Calculated properties

formula	space group	case	method	remark	enthalpy relative to the P63/mmc structure [meV/atom]
sodium sulfide NaS	#189	under an applied pressure of 6 GPa	DFT-PBEsol	doubtful: it includes the strain energy of another functional's geometry	15.03